clean Al(110) + 6.7 O/nm², recoil ejection of O from the surface, outward normal impulse on an outermost oxygen atom bound to the surface via 2 aluminum neighbors, recoil energy 10.56 eV, one trajectory in a 0.90 nm² simulation cell at 0 K; r2SCAN molecular dynamics; kinetic energy of O along the surface normal at t = 4.95 fs 8.25 eV; kinetic energy of O along the surface normal at t = 10.99 fs 4.72 eV; kinetic energy of O along the surface normal at t = 19.34 fs 2.28 eV; kinetic energy of O along the surface normal at t = 28.22 fs 1.78 eV; kinetic energy of O along the surface normal at t = 40.5 fs 1.34 eV; kinetic energy of O along the surface normal at t = 54.28 fs 1.14 eV